{"compound": "LiCa2RuO6", "space_group": "I4/m", "method": "PBEsol", "lowest zone-centre optic mode frequency (negative when imaginary) [1/cm]": -78.90}
{"compound": "cubic barium disilicide", "method": "SevenNet-0 (machine-learned potential)", "lowest zone-centre optic mode frequency (negative when imaginary) [1/cm]": 31.35}
{"compound": "C6H28N6S6Ge2", "space_group": "P-1", "method": "PBEsol", "lowest zone-centre optic mode frequency (negative when imaginary) [1/cm]": 43.85, "relative permittivity ε_r (electronic contribution, averaged over directions)": 3.444, "static refractive index n(0) averaged over directions": 1.856}
{"compound": "FeInO4", "space_group": "P21/c", "method": "MACE-MPA-0 (machine-learned potential)", "lowest zone-centre optic mode frequency (negative when imaginary) [1/cm]": 88.78}
{"compound": "Ag2CdSiSTe3", "space_group": "Cm", "method": "PET-MAD-S 1.6 (machine-learned potential)", "lowest zone-centre optic mode frequency (negative when imaginary) [1/cm]": 31.46}
{"compound": "BaSrPt2Ge6", "space_group": "Amm2", "method": "PET-OMAD-S (machine-learned potential)", "lowest zone-centre optic mode frequency (negative when imaginary) [1/cm]": 73.82}
{"compound": "BaHfP2O8", "space_group": "P-3m1", "method": "PBEsol", "lowest zone-centre optic mode frequency (negative when imaginary) [1/cm]": -49.70, "absorption edge at α = 10 μm⁻¹ [eV]": 5.375, "reflectivity at 589 nm [%]": 8.400, "index of refraction at 589 nm": 1.816, "optical extinction coefficient at a wavelength of 589 nm": 0.000, "index of refraction at 193 nm": 1.829}
{"compound": "naquite (iron monosilicide)", "system": "at 4 GPa", "method": "PBEsol", "lowest zone-centre optic mode frequency (negative when imaginary) [1/cm]": 216.4}
{"compound": "Ga4Bi3N", "space_group": "Pm-3m", "method": "PET-OMat-S (machine-learned potential)", "lowest zone-centre optic mode frequency (negative when imaginary) [1/cm]": -242.4}
{"compound": "Mg2GaVO6", "space_group": "R3", "system": "in the unit cell of Mg2InVO6", "method": "PBEsol", "lowest zone-centre optic mode frequency (negative when imaginary) [1/cm]": 110.2, "relative permittivity ε_r (electronic contribution, averaged over directions)": 5.073, "static refractive index n(0) averaged over directions": 2.252, "birefringence (n_e − n_o)": -0.259}
{"compound": "Zn2HgP6F6", "space_group": "C2/m", "method": "vdW-DF-C09", "lowest zone-centre optic mode frequency (negative when imaginary) [1/cm]": -62.51}
{"compound": "Zr4MoCN4", "space_group": "Imm2", "method": "MACE-MPA-0 (machine-learned potential)", "lowest zone-centre optic mode frequency (negative when imaginary) [1/cm]": 86.30}
{"compound": "CaZn3In", "space_group": "I4mm", "method": "MACE-MPA-0 (machine-learned potential)", "lowest zone-centre optic mode frequency (negative when imaginary) [1/cm]": 52.97}
{"compound": "RuZr5N5", "space_group": "C2/m", "method": "PET-OMAD-S (machine-learned potential)", "lowest zone-centre optic mode frequency (negative when imaginary) [1/cm]": -33.82}
{"compound": "LuTi3N4", "space_group": "P63/mmc", "method": "HSE12s", "lowest zone-centre optic mode frequency (negative when imaginary) [1/cm]": 70.90}
{"compound": "ScTi3N4", "space_group": "P63/mmc", "method": "r²SCAN", "lowest zone-centre optic mode frequency (negative when imaginary) [1/cm]": 86.13}
{"compound": "BeAg2HfS4", "space_group": "I-42m", "method": "PET-MAD-S 1.6 (machine-learned potential)", "lowest zone-centre optic mode frequency (negative when imaginary) [1/cm]": 41.79}
{"compound": "Ba2TiSTe2Se", "space_group": "Immm", "method": "PET-MAD-S 1.6 (machine-learned potential)", "lowest zone-centre optic mode frequency (negative when imaginary) [1/cm]": -77.68}
{"compound": "cubic magnesium silicide", "method": "r²SCAN", "lowest zone-centre optic mode frequency (negative when imaginary) [1/cm]": 266.5}
{"compound": "LiFeF6", "space_group": "R-3", "method": "PET-OMat-S (machine-learned potential)", "lowest zone-centre optic mode frequency (negative when imaginary) [1/cm]": 36.38}
{"compound": "ordered Mg0.8Zn0.2S", "space_group": "R3m", "method": "PET-OMAD-S (machine-learned potential)", "lowest zone-centre optic mode frequency (negative when imaginary) [1/cm]": 42.56}
{"compound": "Ru2NiSn", "space_group": "P4/mmm", "method": "r²SCAN", "lowest zone-centre optic mode frequency (negative when imaginary) [1/cm]": 68.86}
{"compound": "Mg4CuGa", "space_group": "I422", "method": "PET-OMAD-S (machine-learned potential)", "lowest zone-centre optic mode frequency (negative when imaginary) [1/cm]": 114.0}
{"compound": "Co2Ti3Ge4", "space_group": "C2/m", "method": "PBEsol", "lowest zone-centre optic mode frequency (negative when imaginary) [1/cm]": 76.48}
{"compound": "Cd5HgS5Te", "space_group": "P3m1", "method": "r²SCAN", "lowest zone-centre optic mode frequency (negative when imaginary) [1/cm]": 18.61}
{"compound": "hexalithium uranate (Li6UO6)", "space_group": "R-3m", "system": "+1% axial strain in the [1-100] direction", "method": "PBEsol", "lowest zone-centre optic mode frequency (negative when imaginary) [1/cm]": 20.77, "relative permittivity ε_r (electronic contribution, averaged over directions)": 3.209, "static refractive index n(0) averaged over directions": 1.791}
{"compound": "Cd3Be2Se5", "space_group": "Imm2", "method": "SG4", "lowest zone-centre optic mode frequency (negative when imaginary) [1/cm]": 29.07}
{"compound": "BaCdBiBr", "space_group": "P4/nmm", "method": "vdW-DF-C09", "lowest zone-centre optic mode frequency (negative when imaginary) [1/cm]": 40.32}
{"compound": "Rh4Co5Ni", "space_group": "P-6m2", "method": "PET-OMat-S (machine-learned potential)", "lowest zone-centre optic mode frequency (negative when imaginary) [1/cm]": 42.40}
{"compound": "Cs3KAg2Sb2", "space_group": "Pm", "method": "PET-MAD-S 1.6+D3(BJ) (machine-learned potential)", "lowest zone-centre optic mode frequency (negative when imaginary) [1/cm]": 36.46}
{"compound": "C12H16Cl4N2O6Pt", "space_group": "P-1", "method": "rVV10", "lowest zone-centre optic mode frequency (negative when imaginary) [1/cm]": 42.59}
{"compound": "KMn2Cl7", "space_group": "Cmmm", "method": "PBEsol", "remark": "not the ground state", "lowest zone-centre optic mode frequency (negative when imaginary) [1/cm]": -88.71}